DFT results

compound & space group & functional & signed inversion gap at the r2SCAN level (positive if normal, negative if inverted) [eV] \\
\hline
Bi2Po2Te & R-3m & r²SCAN with spin-orbit coupling & -1.17 \\
PbTe & P-6m2 & r²SCAN with spin-orbit coupling & 0.24 \\
Tl2PdSe2 & Immm & r²SCAN with spin-orbit coupling & 1.55 \\
BiPoF & R-3m & r²SCAN with spin-orbit coupling & -0.22 \\
antifluorite Mg2Pb & - & r²SCAN with spin-orbit coupling & 0.22 \\
SbC2H2I3 & P4/mmm & r²SCAN with spin-orbit coupling & -1.09 \\